At the r2SCAN meta-GGA level, AcGd3O16V4 [C222, #21] shows an electrons per atom (filled shells, Gd 5d) of 1.1, a band centre from the valence band top (filled shells, Gd 5d) of -2.44 eV, an electrons per atom (filled shells, Gd 4f) of 7.1, a band centre from the valence band top (filled shells, Gd 4f) of -2.06 eV, an electrons per atom (filled shells, Ac 6d) of 1.0 and a band centre from the valence band top (filled shells, Ac 6d) of -2.41 eV. According to r2SCAN+rVV10, Na4Sc3Te8U [R-3m, #166] has an electrons per atom (filled shells, Sc 3d) of 1.6, a band centre from the valence band top (filled shells, Sc 3d) of -3.00 eV, an electrons per atom (filled shells, U 6d) of 2.2, an electrons per atom (filled shells, U 5f) of 3.2, a band centre from the valence band top (filled shells, U 5f) of -0.17 eV and an electrons per atom (filled shells, Te 5s) of 1.7. At the r2SCAN+rVV10 level, C9H21AuBr5P [Cc, #9] shows an electrons per atom (filled shells, Au 5d) of 9.3, a band centre from the valence band top (filled shells, Au 5d) of -3.93 eV, an electrons per atom (filled shells, C 2p) of 3.3, an electrons per atom (filled shells, P 3p) of 2.8, an electrons per atom (filled shells, H 1s) of 0.8 and a band centre from the valence band top (filled shells, H 1s) of -5.02 eV. According to r2SCAN+U, CsRb2CrF6 [P-1] has an electrons per atom (filled shells, Cs 5p) of 5.9, a band centre from the valence band top (filled shells, Cs 5p) of -6.97 eV, an electrons per atom (filled shells, Rb 4p) of 6.0, a band centre from the valence band top (filled shells, Rb 4p) of -9.44 eV, an electrons per atom (filled shells, Cr 3d) of 3.9 and a band centre from the valence band top (filled shells, Cr 3d) of -1.92 eV. According to r2SCAN+rVV10, C11H18F3NO3 [P2_1/m, #11] has an electrons per atom (filled shells, C 2p) of 2.6, a band centre from the valence band top (filled shells, C 2p) of -4.58 eV, an electrons per atom (filled shells, H 1s) of 0.7, a band centre from the valence band top (filled shells, H 1s) of -4.73 eV, an electrons per atom (filled shells, O 2p) of 4.7 and a band centre from the valence band top (filled shells, O 2p) of -2.93 eV. At the r2SCAN meta-GGA level, CuMoPt2 [P4/mmm, #123] shows an electrons per atom (filled shells, Mo 4d) of 5.1, a band centre from the Fermi level (filled shells, Mo 4d) of -3.07 eV, an electrons per atom (filled shells, Pt 5d) of 8.9, a band centre from the Fermi level (filled shells, Pt 5d) of -3.94 eV, an electrons per atom (filled shells, Cu 3d) of 9.7 and a band centre from the Fermi level (filled shells, Cu 3d) of -2.40 eV. At the r2SCAN meta-GGA level, HfZrPd2Ag2In2 [P-4m2] shows an electrons per atom (filled shells, Ag 4d) of 9.7, a band centre from the Fermi level (filled shells, Ag 4d) of -5.65 eV, an electrons per atom (filled shells, In 5s) of 1.1, a band centre from the Fermi level (filled shells, In 5s) of -6.47 eV, an electrons per atom (filled shells, In 5p) of 2.6 and a band centre from the Fermi level (filled shells, In 5p) of -2.98 eV. At the r2SCAN meta-GGA level, LaMn4S8 [R-3m] shows an electrons per atom (filled shells, La 5d) of 1.6, an electrons per atom (filled shells, La 4f) of 0.2, a band centre from the Fermi level (filled shells, La 4f) of -2.25 eV, an electrons per atom (filled shells, Mn 3d) of 5.2, a band centre from the Fermi level (filled shells, Mn 3d) of -3.72 eV and an electrons per atom (filled shells, S 3p) of 4.7. According to r2SCAN+U, Ba2CuMgSb2F14 [P-1] has an electrons per atom (filled shells, Ba 5p) of 6.0, a band centre from the valence band top (filled shells, Ba 5p) of -10.54 eV, an electrons per atom (filled shells, Cu 3d) of 9.1, a band centre from the valence band top (filled shells, Cu 3d) of -3.29 eV, an electrons per atom (filled shells, Sb 5s) of 1.7 and a band centre from the valence band top (filled shells, Sb 5s) of -5.29 eV. According to r2SCAN+rVV10, C12H13NOS [P2_1, #4] has an electrons per atom (filled shells, C 2p) of 2.8, a band centre from the valence band top (filled shells, C 2p) of -4.88 eV, an electrons per atom (filled shells, H 1s) of 0.7, a band centre from the valence band top (filled shells, H 1s) of -5.32 eV, an electrons per atom (filled shells, O 2p) of 4.6 and a band centre from the valence band top (filled shells, O 2p) of -3.78 eV. At the r2SCAN+rVV10 level, Dy3NTe3 [P21/c] shows an electrons per atom (filled shells, Dy 5d) of 1.8, a band centre from the valence band top (filled shells, Dy 5d) of -2.83 eV, an electrons per atom (filled shells, N 2p) of 4.1, a band centre from the valence band top (filled shells, N 2p) of -2.72 eV, an electrons per atom (filled shells, Te 5s) of 1.7 and a band centre from the valence band top (filled shells, Te 5s) of -10.66 eV. According to r2SCAN+U, F12NaRb2Ti3 [P2_1/m, #11] has an electrons per atom (filled shells, Rb 4p) of 6.0, a band centre from the valence band top (filled shells, Rb 4p) of -10.90 eV, an electrons per atom (filled shells, Ti 3d) of 2.0, a band centre from the valence band top (filled shells, Ti 3d) of -3.69 eV, an electrons per atom (filled shells, F 2p) of 5.6 and a band centre from the valence band top (filled shells, F 2p) of -5.71 eV. At the r2SCAN+rVV10 level, Ba2AuUS5 [Cmc21] shows an electrons per atom (filled shells, Ba 5p) of 6.0, a band centre from the Fermi level (filled shells, Ba 5p) of -12.54 eV, an electrons per atom (filled shells, Au 5d) of 9.5, a band centre from the Fermi level (filled shells, Au 5d) of -3.65 eV, an electrons per atom (filled shells, U 6d) of 2.6 and an electrons per atom (filled shells, U 5f) of 2.8. At the r2SCAN+rVV10 level, Au3Cl8Rb3 [C2/c, #15] shows an electrons per atom (filled shells, Rb 4p) of 6.0, a band centre from the valence band top (filled shells, Rb 4p) of -10.13 eV, an electrons per atom (filled shells, Au 5d) of 9.4, a band centre from the valence band top (filled shells, Au 5d) of -3.26 eV, an electrons per atom (filled shells, Cl 3p) of 5.5 and a band centre from the valence band top (filled shells, Cl 3p) of -3.06 eV. At the r2SCAN meta-GGA level, Zr2AgGe2 [P4/mbm] shows an electrons per atom (filled shells, Ge 4p) of 3.0 and a band centre from the Fermi level (filled shells, Ge 4p) of -3.76 eV. According to r2SCAN meta-GGA, IrRhSn2Sr [P4/nmm, #129] has an electrons per atom (filled shells, Rh 4d) of 8.6, a band centre from the Fermi level (filled shells, Rh 4d) of -2.35 eV, an electrons per atom (filled shells, Ir 5d) of 8.3, a band centre from the Fermi level (filled shells, Ir 5d) of -2.57 eV, an electrons per atom (filled shells, Sn 5s) of 1.4 and a band centre from the Fermi level (filled shells, Sn 5s) of -7.92 eV.